Ru (0001), bare, reaction [C4H10O3P]H* + Hf(NMe2)4 → [C4H10O3P]Hf(NMe2)3* + HNMe2 (Hf(NMe2)4 = tetrakis(dimethylamido)hafnium) at a full inhibitor layer of butylphosphonic acid (bound by BuPO3H2 → PC4H10O3* + ½ H2; 5.7 per nm²), less one molecule per cell,, surface cell area 1.57 nm² by optB88-vdW//r2SCAN+rVV10 (remark: not checked against measurements; a chelated product may be lower; a product has no bond to the surface, and might desorb; the reference layer relaxed to a lower form; the separated products may be too high) → overall reaction energy, separated reactants to separated products -0.27 eV
the reaction SiH3OC(CH3)(CHC(CH3)(O))* → SiH2OC(CH3)(CHC(CH3)(O))* + H* on Sc/Si-terminated ScSi(010) (axes c < a < b) by optB88-vdW//rev-vdW-DF2 (remark: not checked against measurements; the program warned about an electronic state; a lower, chelated state may have been missed) → ΔE_rxn (species adsorbed separately) -0.24 eV
Al–Cl bond scission on Al-terminated Al3Ta(110) (*Al(N(CH3)2)Cl2 → *Al(N(CH3)2)Cl + *Cl) by r2SCAN+rVV10//rev-vdW-DF2 (remark: this method puts whole depositions too far uphill) → ΔE_rxn (species adsorbed separately) 0.58 eV
reaction NbCp(CO)3* → NbCp(CO)2* + CO* on Si-terminated NbSi2(10-12) by rev-vdW-DF2 (remark: this method puts whole depositions too far uphill; the surface itself rearranges) → ΔE_rxn (species adsorbed separately) -0.62 eV
CH3C(a) → CH2C(a) + H(a) on the Mo(110) facet by r2SCAN+rVV10//rev-vdW-DF2 (remark: not checked against measurements) → ΔE_rxn (species adsorbed separately) -0.20 eV
clean (001)-oriented slab of monoclinic HfO2, etch step (*F)3(*O)2(*OH)HfF → the surface without it + HfF4(g) (HfF4 leaving; once the site has reacted with 4 HF), 1.06 nm² supercell by RPBE//r2SCAN+rVV10 (remark: not checked against measurements; it's only for a move to another site; the surface is metastable, as it has a lower form) → surface reaction energy before product desorption -0.21 eV
the reaction HCl* → Cl* + H* on Si-terminated PtSi(011) (axes b < a < c) by RPBE//rev-vdW-DF2 (remark: not checked against measurements) → ΔE_rxn (species adsorbed separately) -1.93 eV
bromine abstraction from adsorbed Al(CH3CH(CH2)CH3)2Br by the aluminum/scandium-terminated (111) face of Al3Sc to leave Al(CH3CH(CH2)CH3)2 and Br on the surface by r2SCAN+rVV10//rev-vdW-DF2 (remark: this method puts whole depositions too far uphill) → ΔE_rxn (species adsorbed separately) -0.18 eV
reaction Ti(CH3C(CH3)O)* → Ti* + CH3C(CH3)O* on Si-terminated C54-TiSi2(111) by optB88-vdW//rev-vdW-DF2 (remark: this method puts whole depositions too far uphill) → ΔE_rxn (species adsorbed separately) 0.82 eV
(CH3)3CNH2(a) → (CH3)3CNH(a) + H(a) on the W(110) facet by rev-vdW-DF2 (remark: not checked against measurements) → ΔE_rxn (species adsorbed separately) -0.87 eV
the reaction NH3* + F* → NH2* + HF* on Co/Si-terminated CoSi(100) by rev-vdW-DF2 (remark: not checked against measurements) → ΔE_rxn (species adsorbed separately) 1.15 eV
reaction Mo(CH3NCH2)(N(CH3)2)3* → Mo(N(CH3)2)3* + CH3NCH2* on Mo/N-terminated β-Mo2N(001) by rev-vdW-DF2 (remark: this method puts whole depositions too far uphill) → ΔE_rxn (species adsorbed separately) -1.55 eV
reaction CNH* → NH* + C* on Si-terminated hexagonal MoSi2(10-11) by r2SCAN+rVV10//rev-vdW-DF2 (remark: not checked against measurements) → ΔE_rxn (species adsorbed separately) -0.60 eV
SiClCH3(ads) → CH3(ads) + SiCl(ads) on CoSi2(111) with Si termination by r2SCAN+rVV10//rev-vdW-DF2 (remark: not checked against measurements) → ΔE_rxn (species adsorbed separately) -0.07 eV
reaction Hhfac* → hfac* + H* on Al-terminated θ-CuAl2(001), Hhfac: hexafluoroacetylacetone (enol), hfac: hexafluoroacetylacetonate by rev-vdW-DF2 (remark: not checked against measurements; the surface itself rearranges) → ΔE_rxn (species adsorbed separately) -0.60 eV
silicon (100)-(2×1) with a single bromine on each dimer atom, etch step (*Si)2SiBr2 → the surface without it + SiBr2(g) (SiBr2 leaving; once the site has reacted with 1 Br2), 1.18 nm² supercell by r2SCAN+rVV10 (remark: this method missed its lab check on desorption; includes the strain of a crowded layer; one ligand starts as a bridge to another atom) → energy of reaction with the products at infinite separation 0.78 eV